We ran LAK on rhombohedral VCoTi2Si2 [R3m, #160] and found that its near-Fermi-level density of states (DOS, window half-width ≈ 0.2 eV) is 0.282 states/eV per atom, its spin polarisation near the Fermi level is -30.26 % and its largest local spin magnetic moment μ_spin is 1.792 μ_B.

When cubic Xe [Fm-3m, #225] is calculated with rVV10, the atomic volume is 55.0 Å^3/atom.

We ran MN15 on tetragonal ZnYSbO [P4/nmm, #129] and found that its calculated minimum direct band gap is 2.662 eV.

We ran optPBE-vdW on rhombohedral Sn2GeSe6 [R-3, #148] and found that its atomic volume is 26.6 Å^3/atom.

When tetragonal Cr3V2 [I4/mmm, #139] is calculated with PET-OMat-S (machine-learned potential), the stiffness matrix element C44 is 41.57 GPa, the VRH Poisson's ratio is 0.362, the longitudinal sound velocity vl (polycrystalline) is 6.532 km s⁻¹, the vt (polycrystal) is 3.039 km s⁻¹ and the elastic Debye temperature θD is 442.7 K.

When cubic perovskite TiBaO3 is calculated with WC, the calculated band gap Eg is 1.76 eV. Experimentally, it has a band gap of 3.41 eV (thermal gap from high-temperature equilibrium conductivity (above 600 C), conductivity minimum vs PO2).

When rhombohedral ordered Mg0.5Cd0.5Se0.5Te0.5 [R3m, #160] (-1% biaxial strain parallel to (10-10)) is calculated with r²SCAN, the calculated minimum direct band gap is 1.512 eV.

We ran r²SCAN on LaAuO2 [Pnnm] (+0.5% biaxial strain in the (010) plane) and found that its E_strained − E_unstrained is 0.327 meV/atom and its ⟨σ∥⟩ (tension positive) is 0.803 GPa.

When orthorhombic GaNiSe2 [Pmm2, #25] is calculated with r²SCAN, the atomic volume is 20.8 Å^3/atom.

We ran GGA-PBEsol on tetragonal MgCs2H4 [I4/mmm, #139] and found that its bulk elastic modulus is 17 GPa.

We ran PET-OMat-S (machine-learned potential) on orthorhombic AlHgZr2 [Amm2, #38] and found that its atomic volume is 20.9 Å^3/atom.

When tetragonal Cu4La4O4SSe3 [P4mm, #99] (uniaxial strain ∥ [110]: +1.6%, transverse dimensions constant) is calculated with evGW0@PBEsol, the calculated minimum direct band gap is 2.700 eV.

When LiYbAg2Sb2 [P-3m1] (+1.5% biaxial strain in the (0001) plane) is calculated with SevenNet-l3i5 (machine-learned potential), the E_strained − E_unstrained is 2.755 meV/atom and the ⟨σ∥⟩ (tension positive) is 1.252 GPa.

When rhombohedral Cd6S5Te [R3, #146] (4.5 GPa) is calculated with optB86b-vdW, the calculated band gap Eg is 0.98 eV.

We ran GGA-PBEsol on rhombohedral In3Al4As4Bi3 [R3m, #160] (2 GPa) and found that its atomic volume is 27.9 Å^3/atom.

When trigonal ordered Hg0.25Zn0.75S [P3m1, #156] (-1% biaxial strain parallel to (0001)) is calculated with GGA-PBEsol, the electron band mass is 0.13 m_e.

When α′-InAg3 [Pm-3m, #221] is calculated with SCAN, the near-Fermi-level density of states (DOS, window half-width ≈ 0.2 eV) is 0.286 states/eV per atom and the average electron speed at the Fermi level is 13.04 10⁵ m/s.

When tetragonal Pd6InTe [P4/mmm, #123] (uniaxial [110] strain of +2%) is calculated with HSE, the calculated band gap Eg is 0.00 eV.

When orthorhombic Ir4Nb3Ge4 [Immm, #71] is calculated with N12, the near-Fermi-level density of states (DOS, window half-width ≈ 0.4 eV) is 0.561 states/eV per atom.

When trigonal Ga2BNAs2 [P3m1, #156] is calculated with PET-OMat-S (machine-learned potential), the atomic volume is 16.2 Å^3/atom.

We ran r²SCAN on tetragonal Ni5Fe [P4/mmm, #123] (+3% biaxial strain parallel to (001)) and found that its near-Fermi-level density of states (DOS, window half-width ≈ 0.2 eV) is 1.007 states/eV per atom, its spin polarisation near the Fermi level is -69.71 % and its largest local spin magnetic moment μ_spin is 2.926 μ_B.

We ran GGA-PBEsol on tetragonal Fe2Sr3O4F2 [I4/mmm, #139] and found that its minimum optical phonon frequency ω_min at the Γ point (imaginary modes negative) is 45.25 1/cm.

We ran GGA-PBEsol on Pd6Cd [R-3] (remark: without LO-TO splitting) and found that its maximum zone-center phonon frequency (no LO-TO splitting) is 209 1/cm.

When CuNb2Sb3 [P-4m2] is calculated with PBEsol+DMFT, the largest screened d-shell local moment in the paramagnetic phase is 0.165 μ_B, the highest instantaneous on-site magnetic moment of the d electrons is 1.767 μ_B and the effective mass enhancement is 1.135.

We ran r²SCAN on monoclinic Zn2Sb2O7 [C2/m, #12] (uniaxial [001] strain of +2.4%) and found that its calculated minimum direct band gap is 2.478 eV.

We ran HSE on trigonal CdLiLaAs2 [P3m1, #156] (-1.5% biaxial strain parallel to (0001)) and found that its electron band mass is 0.40 m_e.

We ran GGA-PBEsol on rhombohedral Pd3Co [R-3m, #166] and found that its atomic volume is 13.7 Å^3/atom.

We ran r²SCAN on monoclinic CuAuRb2Se2 [C2/m, #12] and found that its elastic Debye temperature θD is 127.4 K.

When triclinic C18H4F4N4S4 [P-1, #2] (1.5 GPa) is calculated with r2SCAN+D3(BJ) (remark: doubtful), the electron band mass is 1.64 m_e.

We ran mTASK on Cu2CdO4 [I41/a] (+1.5% biaxial strain in the (001) plane) and found that its calculated minimum direct band gap is 0.772 eV.

We ran GGA-PBEsol on monoclinic NbAlSr2O6 [C2/m, #12] (keeping the Sr2TiNbO6 lattice) and found that its elastic Debye temperature θD is 595.9 K.

We ran LC-ωPBE on hexagonal RhAuSe2 [P6_3/mmc, #194] (+6.75% shear deformation between [0001] and [11-20]) and found that its calculated minimum direct band gap is 6.121 eV, its E_strained − E_unstrained is 4.706 meV/atom and its shear stress τ is 1.072 GPa.